Calculated properties

Calculations on the Zr-In-Ga compound ZrInGa₂ [#123] with r²SCAN yield a shortest In–Ga bond length of 2.96 angstrom and a shortest Zr–Ga bond length of 2.96 angstrom.
With r²SCAN, we obtain for Ba3AlSn2 [Pnma] a shortest Al–Sn bond length of 2.78 angstrom, a shortest Ba–Al bond length of 3.43 angstrom and a shortest Ba–Sn bond length of 3.54 angstrom.
With r²SCAN, we obtain for the Ni-Au-Zn compound Ni₂AuZn₃ [#123] a shortest Ni–Zn bond length of 2.48 angstrom and a nearest-neighbour spacing d(Au–Au) of 2.75 angstrom.
Calculations on C₁₄H₁₂CuN₄O₄ [#14] with r²SCAN+rVV10 yield a shortest C–H bond length of 1.08 angstrom, a shortest C–O bond length of 1.24 angstrom, a shortest C–N bond length of 1.32 angstrom, a nearest-neighbour spacing d(C–C) of 1.36 angstrom and a shortest Cu–O bond length of 1.96 angstrom.
With r²SCAN+rVV10, we obtain for C₇H₆AgI₂NS [#14] a shortest Ag–I bond length of 2.82 angstrom.
Calculations on the Ba-Ca-Zn compound BaCa₂Zn [#63] with r²SCAN yield a shortest Ca–Zn bond length of 3.17 angstrom and a shortest Ba–Zn bond length of 3.52 angstrom.
With r²SCAN, we obtain for AcOsSiH [#129] a shortest Os–Si bond length of 2.39 angstrom and a shortest Ac–H bond length of 2.58 angstrom.
With r²SCAN+rVV10, we obtain for Sr₃BrCl₅ [#12] a shortest Sr–Cl bond length of 2.86 angstrom and a shortest Sr–Br bond length of 2.97 angstrom.
Calculations on the barium silver bismuth phosphide BaAg₂BiP [#129] with r²SCAN+rVV10 yield a shortest Ag–P bond length of 2.45 angstrom, a shortest Ag–Bi bond length of 3.00 angstrom and a shortest Ba–Ag bond length of 3.40 angstrom.
Calculations on the scandium bismuth antimonide Sc₁₀Bi₃Sb₃ [#189] with r²SCAN yield a shortest Sc–Sb bond length of 2.88 angstrom, a shortest Sc–Bi bond length of 2.90 angstrom and a nearest-neighbour spacing d(Sc–Sc) of 2.92 angstrom.
With r²SCAN, we obtain for HfTaCo [Ima2] a shortest Ta–Co bond length of 2.59 angstrom and a shortest Hf–Co bond length of 2.65 angstrom.
Calculations on the Y-Sc-Zn compound YScZn₁₇ [#160] with r²SCAN yield a nearest-neighbour spacing d(Zn–Zn) of 2.50 angstrom, a shortest Sc–Zn bond length of 2.97 angstrom and a shortest Y–Zn bond length of 3.07 angstrom.
With r²SCAN+rVV10, we obtain for Ba₁₂InC₁₈H₄ [#12] a nearest-neighbour spacing d(C–C) of 1.31 angstrom, a shortest Ba–C bond length of 2.79 angstrom, a shortest Ba–H bond length of 2.96 angstrom and a shortest Ba–In bond length of 4.11 angstrom.
With r²SCAN+rVV10, we obtain for LaCeSe3 [Pnma] a shortest Ce–Se bond length of 2.97 angstrom and a shortest La–Se bond length of 2.99 angstrom.
With r²SCAN+rVV10, we obtain for the cesium protactinium selenide Cs₃PaSe₃ [#12] a nearest-neighbour spacing d(Pa–Pa) of 2.60 angstrom, a shortest Pa–Se bond length of 2.76 angstrom and a shortest Cs–Se bond length of 3.39 angstrom.
With r²SCAN+U, we obtain for MnPaSi₂O₈ [#119] a shortest Si–O bond length of 1.61 angstrom, a shortest Mn–O bond length of 2.11 angstrom and a shortest Pa–O bond length of 2.14 angstrom.
Calculations on the Zr-Ir-Pd compound Zr₃Ir₂Pd [#65] with r²SCAN yield a shortest Zr–Ir bond length of 2.83 angstrom and a shortest Zr–Pd bond length of 2.87 angstrom.
With r²SCAN, we obtain for the Ba-Rh-Zn compound Ba₃RhZn₃ [#12] a shortest Rh–Zn bond length of 2.58 angstrom, a nearest-neighbour spacing d(Zn–Zn) of 2.76 angstrom and a shortest Ba–Zn bond length of 3.24 angstrom.
With r²SCAN+rVV10, we obtain for the rubidium silver bismuth chloride RbAgBiCl₆ [#5] a shortest Ag–Cl bond length of 2.46 angstrom, a shortest Bi–Cl bond length of 2.61 angstrom and a shortest Rb–Cl bond length of 3.23 angstrom.
Calculations on Sc3US6 [P21/m] with r²SCAN yield a shortest Sc–S bond length of 2.51 angstrom and a shortest U–S bond length of 2.83 angstrom.
Calculations on La₃AsP₂ [#139] with r²SCAN+rVV10 yield a shortest La–P bond length of 3.01 angstrom and a shortest La–As bond length of 3.05 angstrom.
Calculations on C₁₆H₂₄N₂NiO₁₀S₂ [#2] with r²SCAN+rVV10 yield a shortest Ni–O bond length of 2.03 angstrom.
With r²SCAN+rVV10, we obtain for the potassium silver bromide K₆AgBr₅ [#12] a shortest K–Br bond length of 3.23 angstrom and a shortest K–Ag bond length of 3.36 angstrom.
Calculations on the Sr-Au-In compound Sr₂Au₃In₆ [#189] with r²SCAN yield a shortest Au–In bond length of 2.71 angstrom and a shortest Sr–Au bond length of 3.51 angstrom.